First-principles data

Task: estimate the r²SCAN+rVV10 result for Cs2Te3 [Cmc2_1].
Answer: max. k_t² 7.7 %, piezoelectric charge coefficient d33 along the direction of its maximum 20.1 pC/N, e33,max 0.50 C/m², largest thin-film transverse piezoelectric coefficient e31,f 0.25 C/m², g33,max 165.0 mV m/N and highest thin-film figure of merit for energy harvesting (e31,f²/ε) 0.7 GPa

Q: What does PBEsol+U give for NiRhTeO6 [P4_2nm]?
A: The max. k_t² is 0.3 %, the piezoelectric charge coefficient d33 along the direction of its maximum is 2.1 pC/N, the e33,max is 0.33 C/m², the largest thin-film transverse piezoelectric coefficient e31,f is 0.64 C/m², the g33,max is 12.4 mV m/N and the highest thin-film figure of merit for energy harvesting (e31,f²/ε) is 2.5 GPa.

Q: What does r²SCAN+U, with HSE06's ε∞ give for CaPrCrO4 [Cmc2_1]?
A: The max. k_t² is 0.4 %, the g33,max is 12.2 mV m/N, the highest thin-film figure of merit for energy harvesting (e31,f²/ε) is 0.3 GPa and the max. thickness-shear k² is 0.1 %.

Task: estimate the r²SCAN+rVV10 result for wurtzite ZnTe.
Answer: max. k_t² 0.1 %, piezoelectric charge coefficient d33 along the direction of its maximum 1.04 pC/N, e33,max 0.10 C/m², largest thin-film transverse piezoelectric coefficient e31,f 0.02 C/m², g33,max 11.4 mV m/N and highest thin-film figure of merit for energy harvesting (e31,f²/ε) 0.0 GPa

Task: estimate the r2SCAN result for In2AlN3 [Cmc21].
Answer: max. k_t² 6.0 %, piezoelectric charge coefficient d33 along the direction of its maximum 7.4 pC/N, e33,max 1.38 C/m², largest thin-film transverse piezoelectric coefficient e31,f 1.08 C/m², g33,max 60.7 mV m/N and highest thin-film figure of merit for energy harvesting (e31,f²/ε) 10.2 GPa

Q: What does r²SCAN+U, with HSE06's ε∞ give for Bi2CuFeO6 [R3]?
A: The max. k_t² is 21.6 %, the g33,max is 66.6 mV m/N, the highest thin-film figure of merit for energy harvesting (e31,f²/ε) is 12.7 GPa and the max. thickness-shear k² is 21.5 %.

Q: What does r2SCAN give for Ga3SiCN3 [Pmn21]?
A: The max. k_t² is 0.8 %, the piezoelectric charge coefficient d33 along the direction of its maximum is 1.7 pC/N, the e33,max is 0.59 C/m², the largest thin-film transverse piezoelectric coefficient e31,f is 0.53 C/m², the g33,max is 18.0 mV m/N and the highest thin-film figure of merit for energy harvesting (e31,f²/ε) is 3.0 GPa.

Q: What does r2SCAN give for Ag2ZnGeS4 [Pmn2_1]?
A: The max. k_t² is 1.0 %, the piezoelectric charge coefficient d33 along the direction of its maximum is 6.3 pC/N, the e33,max is 0.31 C/m², the largest thin-film transverse piezoelectric coefficient e31,f is 0.38 C/m², the g33,max is 79.3 mV m/N and the highest thin-film figure of merit for energy harvesting (e31,f²/ε) is 1.9 GPa.

Q: What does r2SCAN give for Cu2CdSiS4 [I-42m]?
A: The max. k_t² is 0.9 %, the piezoelectric charge coefficient d33 along the direction of its maximum is 3.8 pC/N, the e33,max is 0.32 C/m², the largest thin-film transverse piezoelectric coefficient e31,f is 0.32 C/m², the g33,max is 43.8 mV m/N and the highest thin-film figure of merit for energy harvesting (e31,f²/ε) is 1.2 GPa.

Task: estimate the r2SCAN result for CuZn2InS4 [Pmn2_1].
Answer: max. k_t² 0.5 %, piezoelectric charge coefficient d33 along the direction of its maximum 3.0 pC/N, e33,max 0.26 C/m², largest thin-film transverse piezoelectric coefficient e31,f 0.28 C/m², g33,max 34.0 mV m/N and highest thin-film figure of merit for energy harvesting (e31,f²/ε) 0.9 GPa

Task: estimate the r²SCAN+rVV10 result for stannite Cu2ZnSiTe4 [I-42m].
Answer: max. k_t² 0.1 %, piezoelectric charge coefficient d33 along the direction of its maximum 1.12 pC/N, e33,max 0.09 C/m², largest thin-film transverse piezoelectric coefficient e31,f 0.09 C/m², g33,max 10.0 mV m/N and highest thin-film figure of merit for energy harvesting (e31,f²/ε) 0.1 GPa

Task: estimate the r²SCAN+U, with HSE06's ε∞ result for MgCrP2O7 [C2].
Answer: max. k_t² 2.8 %, g33,max 47.5 mV m/N, highest thin-film figure of merit for energy harvesting (e31,f²/ε) 12.3 GPa and max. thickness-shear k² 9.4 %

Q: What does r²SCAN+rVV10 give for AgZn2InTe4 [I-42m]?
A: The max. k_t² is 0.0 %, the piezoelectric charge coefficient d33 along the direction of its maximum is 0.105 pC/N, the e33,max is 0.01 C/m², the largest thin-film transverse piezoelectric coefficient e31,f is 0.01 C/m², the g33,max is 1.1 mV m/N and the highest thin-film figure of merit for energy harvesting (e31,f²/ε) is 0.0 GPa.

Q: What does r²SCAN+rVV10, with HSE06's ε∞ give for K3GdI6 [C2]?
A: The max. k_t² is 0.1 %, the highest thin-film figure of merit for energy harvesting (e31,f²/ε) is 0.0 GPa and the max. thickness-shear k² is 0.3 %.

Q: What does a symmetry test for piezoelectricity give for NiV2Te2O10 [P-1]?
A: The max. k_t² is 0.0 %, the piezoelectric charge coefficient d33 along the direction of its maximum is 0.0 pC/N, the absolute c-axis piezoelectric strain coefficient d33 is 0.0 pC/N, the e33,max is 0.00 C/m², the largest thin-film transverse piezoelectric coefficient e31,f is 0.00 C/m² and the g33,max is 0.0 mV m/N.

Q: What does r2SCAN give for MgZn2O3 [Imm2]?
A: The max. k_t² is 5.3 %, the piezoelectric charge coefficient d33 along the direction of its maximum is 6.5 pC/N, the e33,max is 0.94 C/m², the largest thin-film transverse piezoelectric coefficient e31,f is 0.83 C/m², the g33,max is 85.7 mV m/N and the highest thin-film figure of merit for energy harvesting (e31,f²/ε) is 9.8 GPa.